First-principles data

CH3CH2I adsorbed on Rh(111) precovered with 2.5 Me-amd per nm², 1.57 nm² cell, Me-amd: N,N'-dimethylacetamidinate / rev-vdW-DF2 / Bader charge on the adsorbate (net): 0.10 e / adsorption-induced work function change: -0.10 eV / highest-frequency harmonic mode of the adsorbate: 3116 cm^-1
cobalt aluminide [Pm-3m, no. 221], one P atom captured by the Co monovacancy / r2SCAN (remark: not checked against measurements; run without spin, though r2SCAN would give the crystal moments; the small cell strains the interstitial, raising its energy) / base-10 logarithm of the number of vacancies per host atom needed to bind half of the phosphorus atoms at 100 °C: -62.7 / base-10 logarithm of the number of vacancies per host atom needed to bind half of the phosphorus atoms at 400 °C: -34.7 / base-10 logarithm of the number of vacancies per host atom needed to bind half of the phosphorus atoms at 800 °C: -21.6
atomic H adsorbed on Ni-terminated δ-Ni2Si(100) (axes b < a < c) precovered with 22.9 Ni per nm², surface cell area 1.05 nm² / rev-vdW-DF2 (remark: this method missed its lab check on clean surfaces) / formation energy referenced to gas-phase H<sub>2</sub>: -0.46 eV / change in adsorption energy relative to the clean surface (positive = weaker binding): -0.19 eV
gaseous InFI, name: fluoroiodoindium / binary-encounter-Bethe (BEB) theory on G0W0 levels//ωB97X-D3(BJ) (remark: not checked against measurements) / k<sub>ion</sub> (Maxwellian electrons, k<sub>BT</sub> = 2 eV): 4.6e-16 m³/s / k<sub>ion</sub> (Maxwellian electrons, k<sub>BT</sub> = 3 eV): 3.3e-15 m³/s / k<sub>ion</sub> (Maxwellian electrons, k<sub>BT</sub> = 5 eV): 1.9e-14 m³/s / k<sub>ion</sub> (Maxwellian electrons, k<sub>BT</sub> = 10 eV): 8.5e-14 m³/s